Calculated properties

When a shorted capacitor of polar (Pca21) Hf0.5Zr0.5O2 (001) between Ti-ended TiN(111) electrodes (8 cation planes thick, ordered alloy, rock-salt TiN strained to fit the film, abrupt single-domain model, polarization counted from cubic fluorite, with 1/2 N added for each outermost cation at its top interface, at the bottom electrode) is calculated with r2SCAN+rVV10 (remark: this method missed its lab check; a band edge is near the Fermi level in r2SCAN+rVV10, so carriers may spill into the film; includes any change in the interface's bonding), the effective screening length λ is 0.046 Å.